Formula, Space group, Method, Remark, Result
LaO2H, Pmn2_1, optB86b-vdW, -, net spin moment 0.00 μB per atom
Ni2Ta2H3, P-4m2, r2SCAN, -, calculated VBM–CBM gap 0.00 eV
rock-salt TiC, Fm-3m, r2SCAN, -, "line resistivity at 8 nm linewidth and 300 K (square cross-section, r2SCAN) 31.8 μΩ-cm"
PaBiBa2O6, R-3, r2SCAN, or more, CBM effective mass 50.00 m_e